t-HfO2 (101) slab in vacuum (P42/nmc, 6 cation layers), indexed on a 3.6 × 3.6 × 5.2 Å cell, bare, doped with 2 Lu for Hf and 1 O vacancy per 45 Å² cell, dopants in the second cation layer / r²SCAN on r²SCAN+rVV10 geometries (remark: the same calculation in r2SCAN+rVV10 missed its lab check; the doped film is only metastable; includes the doped film's leaving its phase with the dopants in the middle) / segregation energy from the film's middle (negative if favorable) -0.09 eV per Lu